Simulation summary

rev-vdW-DF2//r2SCAN+rVV10 gives the reaction [C3H4F3S]* + Ru(EtCp)2 → EtCp* + [C3H4F3S]Ru(EtCp) (Ru(EtCp)2 = bis(ethylcyclopentadienyl)ruthenium) at a full inhibitor layer of CF3C2H4SH (bound by CF3C2H4SH → C3H4SF3* + ½ H2; 5.6 per nm²), less one molecule per cell, on bare TiN(100) (1.78 nm² cell) (remark: not checked against measurements; from a constrained structure, not a true saddle) a TS energy relative to separated reactants of 5.97 eV and a reaction barrier from the adsorbed state of 6.58 eV.
r2SCAN+rVV10 predicts that the reaction Hf(NMe2)4 → HfC8H24N4(H)* (in which the surface's O-H bond parts, with what it took from the surface in brackets; Hf(NMe2)4 = tetrakis(dimethylamido)hafnium) at a full inhibitor layer of butyl(dimethylamino)dimethylsilane (bound by SiMe2(nBu)(NMe2) + H* → SiC6H15* + C2H7N; 2.5 per nm²), less one molecule per cell, on OH-terminated amorphous HfO2 (6.7 OH nm⁻²) (1.19 nm² surface unit cell) (remark: not checked against measurements; one patch of a glass that a learned potential made) has a TS energy relative to separated reactants of -0.53 eV, a reaction barrier from the adsorbed state of 0.16 eV and a reaction energy before product desorption, relative to the separated reactants of -1.61 eV.
transition-state theory on r2SCAN+rVV10 gives the reaction Mo(cht)(CO)3 → C10H7MoO3* + H* (by C-H scission; Mo(cht)(CO)3 = tricarbonyl(cycloheptatriene)molybdenum) at a full inhibitor layer of butylphosphonic acid (bound by BuPO3H2 → PC4H10O3* + ½ H2; 5.4 per nm²) on W(110) (clean surface) (surface cell area 1.48 nm², p = 10 Pa) (remark: not checked against measurements; a surface atom is drawn up, over an unknown barrier; from a constrained structure, not a true saddle; the final products' energy is unknown; the inhibitors move aside, over an unknown barrier; with estimated vibrations) a log10 of the net rate per site in s⁻¹ at 150 °C, ignoring competing reactions of -110.6, a log10 of the net rate per site in s⁻¹ at 250 °C, ignoring competing reactions of -90.4 and a log10 of the net rate per site in s⁻¹ at 350 °C, ignoring competing reactions of -76.6.
rev-vdW-DF2//r2SCAN+rVV10 gives the reaction Ru(EtCp)2 → C14H17Ru* + H* (by C-H scission; Ru(EtCp)2 = bis(ethylcyclopentadienyl)ruthenium) at a full inhibitor layer of aniline (bound by aniline → C6H6N* + ½ H2; 3.9 per nm²), less one molecule per cell, on Cu(100) (clean surface) (1.01 nm² surface unit cell) (remark: not checked against measurements; crowded by its periodic images; the inhibitors move aside, over an unknown barrier) a reaction barrier from the adsorbed state of 1.54 eV.
r2SCAN+rVV10 gives the reaction CCTBA → Co2(CO)5(C6H10)* + CO (CCTBA = dicobalt hexacarbonyl tert-butylacetylene) on methylated amorphous SiO2 (a model of SiOCH), with 2.8 Si-CH3 and 1.4 OH per nm² (1.45 nm² cell) (remark: this method missed its lab check on barriers; from a constrained structure, not a true saddle; one patch of a glass that a learned potential made; the slab may have a lower form) a reaction barrier from the adsorbed state of 1.60 eV and a TS energy relative to separated reactants of 0.84 eV.
optB88-vdW//r2SCAN+rVV10 gives the reaction Ru(acac)3 → Ru(acac)2* + acac* (Ru(acac)3 = tris(acetylacetonato)ruthenium) at a full inhibitor layer of butanethiol (bound by BuSH → C4H9S* + ½ H2; 5.7 per nm²) on Ru(0001) (clean surface) (1.57 nm² surface unit cell) (remark: not checked against measurements; a surface atom is drawn up, over an unknown barrier; from a constrained structure, not a true saddle) a TS energy relative to separated reactants of 5.73 eV, a reaction barrier from the adsorbed state of 6.77 eV and a ΔE‡ shift of the TS level by the inhibitor (inhibited − uninhibited, best site on each) of 8.64 eV.